First-principles data

monoclinic CsTc₃Se₄Br₂ [P2₁/c] was studied in r2SCAN+rVV10, where its cesium 5p occupation number per atom equals 6.0, its Cs 5p-band center vs. VBM (occupied states) equals -7.73 eV, its technetium 4d occupation number per atom equals 5.8, its Tc 4d-band center vs. VBM (occupied states) equals -2.87 eV, its selenium 4p occupation number per atom equals 4.3 and its Se 4p-band center vs. VBM (occupied states) equals -2.83 eV. Within r2SCAN+U+rVV10, rhombohedral NH₄Fe(SO₄)₂ [R3] is found to have a sulfur 3p occupation number per atom of 1.2, a S 3p-band center vs. VBM (occupied states) of -6.09 eV, an oxygen 2p occupation number per atom of 4.9 and an O 2p-band center vs. VBM (occupied states) of -2.88 eV. tetragonal ordered Ta₂.₅Nb₀.₅Sn [P4̄m2] was studied in r2SCAN, where its product of resistivity and electron mean free path along the least favourable axis equals 11.9 ×10⁻¹⁶ Ω m². monoclinic UBr₃F [C2/m] was studied in r2SCAN+rVV10, where its absolute value of the spin moment μS at the U site (SOC included) equals 1.49 Bohr magnetons and its net μ_spin (SOC) equals 1.92 μB per formula unit. LaCrO4(OH) [P21/c] was studied in r2SCAN, where its mean Bader charge on lanthanum atoms equals 2.30 e, its mean Bader charge on chromium atoms equals 2.20 e, its mean Bader charge on oxygen atoms equals -1.02 e and its mean Bader charge on hydrogen atoms equals 0.58 e. 193Ir Mössbauer spectroscopy of monoclinic KCoIrCl₆ [C2] was studied in r2SCAN+rVV10, where its δ(Ir) relative to metallic Ir equals -1.96 mm/s. Within r2SCAN+rVV10, SrAg2SnSe3S [P1] is found to have an electric field gradient Vzz at Sr of -1.96 ×10²¹ V/m², an EFG asymmetry parameter η at the Sr site of 0.35, a magnitude of the Sr quadrupole coupling constant of 14.5 MHz, a frequency of the uppermost Sr NQR line of 2.39 MHz, an electric field gradient Vzz at Sn of -1.45 ×10²¹ V/m² and an EFG asymmetry parameter η at the Sn site of 0.85. Within r2SCAN, Ti5Si2Bi [I4/mcm] is found to have a bismuth 6p occupation number per atom of 3.7 and a bismuth 6p band centre (filled states only, Fermi level at zero) of -3.51 eV. monoclinic Ca₂Cu₂Zn [C2/c] was studied in r2SCAN, where its cell volume per atom equals 20.6 Å³ per atom. orthorhombic Ca₆Al₂Sb [Immm] was studied in r2SCAN, where its ⟨V_Bader⟩(Ca) equals 19.2 Å³, its ⟨V_Bader⟩(Al) equals 47.9 Å³ and its ⟨V_Bader⟩(Sb) equals 63.0 Å³. Within r2SCAN+rVV10, orthorhombic Ba₃In₂Sb₄ [Pnnm] is found to have a 44 component of the elastic stiffness tensor in Voigt notation of 35.1 GPa, a 55 component of the elastic stiffness tensor in Voigt notation of 19.9 GPa and a 66 component of the elastic stiffness tensor in Voigt notation of 14.5 GPa. Within r2SCAN, Pr2ScRhO6 [P21/c] is found to have an electron density-of-states effective mass of 2.0 m_e, an effective density of states in the conduction band at 300 K of 7.3e+19 cm^-3, an energy distance from the lowest conduction band to the next of 0.00 eV, a mh of 3.9 m_e, a hole DOS mass mdh of 7.5 m_e and a Nv at 300 K of 5.1e+20 cm^-3.